First-principles data

compound & symmetry & functional & result & measured \\
\hline
tetragonal NaLaVO$_4$ & I4mm, tetragonal & r2SCAN+U & density 5.18 g/cm³ & - \\
orthorhombic LaWN$_3$ & Pna2$_1$, orthorhombic & r2SCAN+rVV10 & density 9.44 g/cm³; energy above competing phases 6 meV/atom; cohesive energy 6.69 eV/atom & - \\
orthorhombic Tl$_2$Cu$_2$HfTe$_4$ & C222, orthorhombic & r2SCAN+rVV10 & density 7.79 g/cm³; cohesive energy 3.75 eV/atom & - \\
hexagonal Li$_4$BeZnGe$_2$ & P-6m2, hexagonal & r²SCAN & density 3.36 g/cm³; energy above competing phases 17 meV/atom; cohesive energy 2.74 eV/atom; states at Fermi level 0.06 per eV per atom & - \\
monoclinic NiSnO$_2$(OH)$_2$ & P2$_1$/c, monoclinic & r2SCAN+rVV10 & density 5.84 g/cm³; cohesive energy 4.52 eV/atom & - \\
tetragonal CuZn$_2$AlS$_4$ & I-4, tetragonal & PBE & density 3.73 g/cm³; energy above competing phases 3 meV/atom; cohesive energy 3.49 eV/atom & - \\
orthorhombic Na$_2$TiO$_3$ & Cmc2$_1$, orthorhombic & r²SCAN & density 2.73 g/cm³; energy above competing phases 34 meV/atom; cohesive energy 5.19 eV/atom & Na2TiO3 (phase not stated): density 3.19 g/cm³ \\
tetragonal Nd$_5$Tl$_3$ & I4/mcm, tetragonal & PBE & density 8.82 g/cm³; energy above competing phases -3 meV/atom; states at Fermi level 1.11 per eV per atom & - \\
tetragonal Li$_3$TaO$_4$ & I-42m, tetragonal & r²SCAN & density 4.84 g/cm³; energy above competing phases 72 meV/atom; cohesive energy 5.63 eV/atom & - \\
orthorhombic Co$_6$Ga$_2$Se$_6$S$_3$ & F222, orthorhombic & r²SCAN & density 4.95 g/cm³; cohesive energy 3.90 eV/atom & - \\
orthorhombic TaO$_2$I & Cmcm, orthorhombic & r2SCAN+rVV10 & density 7.41 g/cm³; energy above competing phases -22 meV/atom; cohesive energy 6.25 eV/atom & - \\
cubic Si$_2$O(SO$_4$)$_3$ & Ia-3, cubic & r²SCAN & density 2.04 g/cm³; cohesive energy 4.81 eV/atom & - \\
monoclinic BaCdH$_4$ & P2$_1$/c, monoclinic & r²SCAN & density 4.86 g/cm³; cohesive energy 2.30 eV/atom & - \\
tetragonal BaAgSb$_2$ & P4/nmm, tetragonal & r²SCAN & density 6.49 g/cm³; energy above competing phases 92 meV/atom; cohesive energy 3.10 eV/atom; states at Fermi level 0.76 per eV per atom & - \\
tetragonal CsCd$_4$Bi$_3$ & P4/mmm, tetragonal & r2SCAN+rVV10 & density 7.58 g/cm³; energy above competing phases 15 meV/atom; cohesive energy 1.90 eV/atom; states at Fermi level 0.10 per eV per atom & - \\
rhombohedral Ag$_2$LuBiS$_4$ & R-3m, rhombohedral & r2SCAN+rVV10 & density 7.17 g/cm³; energy above competing phases 14 meV/atom; cohesive energy 4.13 eV/atom & - \\